Ga2AlAsSb2 (100) (space group No. 44), 4.3 Å thin film
functional: PET-MAD-S 1.6 (machine-learned potential)
surface energy: 0.54 J/m2

Zr2Ti2S5Se3, sheet
functional: SevenNet-0 (machine-learned potential)
enthalpy of formation: -1.32 eV atom⁻¹

Ti3O5, slab model of the (001) surface, ~10 Å thick, outermost Ti replaced by V
functional: r2SCAN
WF: 3.61 eV

Hf2Zr2CN3 (space group No. 166), point defect W_Zr, substituted fraction x = 1/8
functional: PET-OMat-S (machine-learned potential)
energy of substitution: 3.73 eV

Y2Sc2In3N7 (space group No. 44)
functional: PBEsol
a: 3.304 Å
lattice constant b: 4.718 Å
length of lattice vector c: 22.81 Å
mass per unit volume: 6.634 g cm⁻³
mean distance to the closest neighbouring atom: 2.295 Å
average distance from In to its 6 nearest neighbors: 2.333 Å

Cd4ZnHgTe6 (space group Pm)
functional: PET-OMAD-S (machine-learned potential)
mean atomic volume: 33.2 Å3/atom

KNaSe (space group No. 216), point defect As_Se, substituted fraction x = 1/8
functional: HSEsol
calculated maximum bandgap in the neighbourhood of the Fermi energy: 1.515 eV
calculated occupied-unoccupied gap: 0.000 eV
cell spin magnetic moment: 1 μB
largest on-site spin moment: 0.600 μB

ZrSiS (100) (space group No. 129), 16.0 Å thin film
functional: r2SCAN
mean distance to the closest neighbouring atom: 2.577 Å
film thickness measured between the outermost atomic centers: 14.40 Å
shortest interatomic distance d_min: 2.450 Å

rock-salt MgSe (001), 16.3 Å thin film
functional: HSE06@PBE
ionization potential (IP): 5.82 eV

zinc-blende GaSb (space group F-43m), Si substituting for Ga, 25% Si
functional: PBE
a: 6.228 Å
mean distance between the dopant and its 4 nearest neighbours: 2.683 Å
lattice volume change on a per-atom basis: 0.614 %

GaAlAsN (space group No. 8)
functional: PBEsol
enthalpy of formation: -0.56 eV atom⁻¹

SnGe2Si9 (space group No. 8)
functional: PET-OMat-S (machine-learned potential)
bulk modulus: 76 GPa

PtPdSi2 (space group No. 11), point defect Fe_Pd, -3% biaxial strain in the (010) plane (indexed on the ordered cell), 1 in 8
functional: SevenNet-0 (machine-learned potential)
energy of substitution: 0.17 eV

TiIrSi2 (010) (space group No. 26), 9.3 Å thin film
functional: LDA
remark: doubtful: it includes the strain energy of another functional's geometry
surface energy: 1.97 J/m2

ordered Sr0.5Ca0.5TiO3 (space group No. 121), point defect La_Ca, substituted fraction x = 1/4
functional: vdW-DF
remark: doubtful
cell spin magnetic moment: 0.007 μB
largest on-site spin moment: 0.001 μB

Ga4AlAs5 (space group I-4), (100) surface, 9.1 Å film
functional: PBE
mean distance to the closest neighbouring atom: 2.521 Å
film thickness measured between the outermost atomic centers: 8.957 Å
shortest interatomic distance d_min: 2.468 Å